Computed values

According to HLE17, BaYb2NiO5 (Immm) (+1.5% uniaxial strain along [001], other dimensions held) (remark: 4f moments left out) has a highest spin moment of any atom of 1.575 Bohr magnetons.
According to DFT-HSE06, Cs2FeSe2 (Ibam) has a formation enthalpy of -1.07 eV/atom.
As measured, Bi2Se3 (trigonal, R-3m) has an electron mass of 0.15 m_e (density-of-states). According to DFT-r2SCAN, Bi2Se3 (P2_1/m) has an electron effective mass of 0.20 mₑ.
At the r2SCAN+SOC level, BaSrHfS4 (Cmmm) (+1% biaxial strain in the (001) plane, other dimensions held) shows an E_strain of 2.370 meV per atom and a half-trace of the in-plane stress tensor (compression negative) of 1.386 GPa.
At the rev-vdW-DF2 level, SnO (Pmn2_1) shows an electron effective mass of 0.34 mₑ.
At the optB88-vdW level, Si2CP4 (Aea2) (remark: doubtful: the gap is so narrow that the bands may be crossed or inverted) shows a computed bandgap of 0.07 eV.
According to r2SCAN+D3(BJ), FeI4 (I-42m) has a volume per atom of 38.2 Å^3/atom.
According to DFT-PBEsol, Ti3MoC3N (R3m) (-1.5% biaxial strain in the (10-10) plane) has a volume per atom of 9.6 Å^3/atom.
According to DFT-PBEsol, Zn6S4SeTe (P3m1) (remark: doubtful: the gap is so narrow that the bands may be inverted) has a directional harmonic mean hole mass ⟨1/mh*⟩⁻¹ of 0.275 mₑ.
At the DFT-r2SCAN level, Ba2SrIn3Ge3H3 (R3) shows a formation enthalpy of -0.55 eV/atom.
According to r2SCAN-L, A15 Ti3Ir (Pm-3n) (+2.25% uniaxial strain along [110]) (remark: doubtful: the cells may differ in a second way, such as a distortion that only some of them made, so their differences needn't come from the stated change) has a density of states N(E) averaged over approximately EF ± 0.2 eV of 1.243 states/eV per atom.
According to HSE06+D3, COS (R3m) has a computed minimum direct band gap of 6.373 eV, a directional harmonic mean hole mass ⟨1/mh*⟩⁻¹ of 4.125 mₑ, a G_VRH of 2.57 GPa, a modulus of elasticity (Hill average) of 6.59 GPa, an elastic stiffness c11 of 7.65 GPa and an elastic stiffness c12 of 3.54 GPa.
According to rVV10, C18H10Cl2As2O4 (P2_1/c) (remark: without LO-TO splitting) has a maximum zone-center phonon frequency (no LO-TO splitting) of 3240 1/cm.
According to r2SCAN+D3(BJ), H5AsCl2 (Imm2) (remark: doubtful) has a directional harmonic mean hole mass ⟨1/mh*⟩⁻¹ of 2.262 mₑ.
At the EAM (force field) level, Zr5MoCu2 (I4/mmm) (remark: doubtful: it relaxed to a cell whose proportions differ from the given one's by over 8%) shows a K0 of 130 GPa.
At the DFT-r2SCAN level, Na2HgGeS4 (I-42m) shows a volume per atom of 25.1 Å^3/atom.